First-principles data

formula; space group; theory; result
RuRh4Ga5; P4/mmm; SevenNet-0 (machine-learned potential); formation energy -0.65 eV/atom
Co2MgB2; I4/mmm, #139; PBEsol; "density of states within about 0.2 eV of the Fermi level 0.285 states/eV per atom; shear modulus (Hill average) 115.0 GPa; Young's modulus (Hill average) 288.9 GPa; elastic constant C11 317.9 GPa; elastic constant C12 156.7 GPa; elastic constant C13 126.5 GPa"
Y3ZrSn2; P-4m2; r²SCAN; volume 27.6 Å³/atom
Ir2La; Fd-3m, #227; SevenNet-0 (machine-learned potential); lowest optical phonon at the zone centre (negative if imaginary) 42.23 cm⁻¹